Simulation summary

At the r2SCAN+rVV10 level, the Va_{Ta}⁰ defect (next to 8 Ta) in ordered Ta0.75Nb0.25 (Fm-3m) (Ta-rich case, periodic cell with 32 atoms) shows a defect formation energy of 3.2 eV. At the DFT (LDA) level, the (100) surface of HfVSi (P4/nmm) (9.1 Å film) (remark: doubtful: it includes the strain energy of another functional's geometry) shows a surface energy σ of 2.9 J/m^2.